Simulation summary

Compound  Symmetry  Case  Method  γ$_{surf}$ [J/m2]
Co-Ir compound CoIr$_3$  I4/mmm  (111) surface plane  r2SCAN  2.72
Sc-Ru compound Sc$_5$Ru  C2/m  (201) surface plane  r2SCAN+rVV10  1.51
Cs-Au compound Cs$_4$Au  Cmmm  (310) surface plane  r2SCAN+rVV10  0.12
Nb-Zn compound Nb$_7$Zn$_6$  R$\bar{3}$m  (01$\bar{1}$2) surface plane  r2SCAN  2.05
barium lanthanum gallium oxide BaLaGaO$_4$  P2$_1$2$_1$2$_1$  (011) surface plane  r2SCAN  1.01
Zr-Hg-In compound Zr$_5$Hg$_2$In  I4/mmm  (114) surface plane  r2SCAN  1.48
strontium titanium niobium oxide SrTi$_2$Nb$_2$O$_6$  P4/mmm  (100) surface plane  r2SCAN  1.31
Mg-Cu-In compound MgCu$_4$In  F$\bar{4}$3m  (311) surface plane  PBEsol  1.45
olivine-type Mg$_2$Se$_4$Sn (121)  -  -  r2SCAN+rVV10  0.52
Ta-Mn-Fe compound Ta$_3$MnFe$_8$  P3m1  (10$\bar{1}$1) surface plane  r2SCAN  2.80
Pb-Bi compound Pb$_5$Bi$_3$  I4/mcm  (301) surface plane  r2SCAN+rVV10  0.48
Gd-Pt compound Gd$_3$Pt  Pnma  (031) surface plane  r2SCAN  0.95